Computed values

1. one H2 molecule on free-standing monolayer h-BN with a divacancy: rev-vdW-DF2 on r2SCAN+rVV10 geometries (remark: r2SCAN+rVV10 missed its lab check on the few such cases measured; the molecule can also react with the sheet) E$_{ads}$ (physisorption, negative = bound) -0.059 eV